Simulation summary

1. SnSi3Ge4 (P-43m), neutral vacancy on the germanium sublattice, 32-atom supercell: r²SCAN average nearest-neighbor outward relaxation at the defect site -0.430 Å, largest displacement of a host atom 1.549 Å